[HSE06 on r2SCAN geometries] amorphous indium zinc oxide with an atomic In:Zn ratio of 1:2, O atom (bonded to 2 In and 2 Zn; 2.81 Å from the defect) at an O vacancy with one H 3.9 Å away (charge -1; as H on metal; the missing O was bonded to 1 In and 3 Zn; the metals nearest to the vacant site are In at 1.7 Å, Zn at 1.8 Å, In at 2.4 Å, In at 2.5 Å and Zn at 3.2 Å) (remark: such values missed their lab check; a learned potential made the glass; it may ionize in a larger cell; metals trap two of the electrons, and in HSE06 such forms are almost never as stable as charge +1; includes a lasting rearrangement of the glass): electric quadrupole coupling constant C_Q of the O-17 nucleus = 3.55 MHz
[RPBE//rev-vdW-DF2] reaction 5 Mo((CH3)3CN)2(N(CH3)2)2(g) + 3 SiHCl3(g) → Mo5Si3(s) + 15/2 CH3C(CH2)CH3(g) + 10 CH3NCH2(g) + 10 HCN(g) + 12 H2(g) + 9 HCl(g) (remark: this method missed its lab check, putting depositions too far uphill): ΔE_rxn (electronic) = 31.17 eV, Δ_rG at 200 °C, p_i = 1 bar for every gas = -2.36 eV, Δ_rG at 300 °C, p_i = 1 bar for every gas = -8.27 eV, Δ_rG at 400 °C, p_i = 1 bar for every gas = -14.20 eV